We ran DFT-PBEsol on CdPd<sub>8</sub> (space group I4/mmm, #139) and found that its theoretical band gap is 0.00 eV.
We ran DFT-r2SCAN on Ni<sub>2</sub>BaSi (space group P6<sub>3</sub>/mmc, #194) and found that its density of states within about 0.2 eV of the Fermi energy is 0.702 states/eV per atom, its shear modulus (VRH average) is 30.47 GPa, its Young's modulus E in the Hill approximation is 81.23 GPa, its C<sub>11</sub> is 173.5 GPa, its C<sub>12</sub> is 67.75 GPa and its C<sub>13</sub> is 34.71 GPa.
When WAl8 (space group I4/mmm) is calculated with DFT (LDA), the theoretical band gap is 0.00 eV.
When Ca<sub>2</sub>Ge<sub>4</sub>Se<sub>3</sub>S<sub>3</sub> (space group P2/m, #10) is calculated with DFT-r2SCAN, the enthalpy of formation is -0.83 eV atom⁻¹.
When BaSr2Ti3O9 (space group P-3m1) (+1.6% uniaxial strain along [11-20]) is calculated with DFT-r2SCAN, the average lateral strain is -0.355 %.
We ran DFT-HSE06 on chalcopyrite ZnSiAs2 (space group I-42d) (-2.4% biaxial strain in the (110) plane) and found that its strain perpendicular to the (110) plane is 1.529 %.
We ran DFT-PBEsol on Au<sub>3</sub>V (space group I4/mmm, #139) (remark: not the ground state) and found that its C<sub>12</sub> is 142.7 GPa, its C<sub>13</sub> is 149.8 GPa, its C<sub>33</sub> is 196.9 GPa, its C<sub>44</sub> is 73.86 GPa, its maximum local spin moment is 2.015 μB and its isotropic Poisson ratio (VRH) is 0.374.
We ran DFT-PBEsol on RbBrCl<sub>2</sub> (space group R-3m, #166) ((0001) in-plane biaxial strain of +2%, no out-of-plane cell relaxation) (remark: doubtful) and found that its harmonic mean of the directional hole effective masses is 1.925 m0.